Simulation summary

| formula | system | method | remark | ΔE_mix vs. isostructural 2D MoTe2 and 2D MoSe2 [meV per atom] |
|---|---|---|---|---|
| Mo3Te5Se | 2D sheet | PET-OMat-S (machine-learned potential) | doubtful: the cell and its end members may not have kept one structure | 7.947 |
| MoTeSe | sheet | DFT (PBE) | doubtful: it includes the strain energy of another functional's geometry | -46.74 |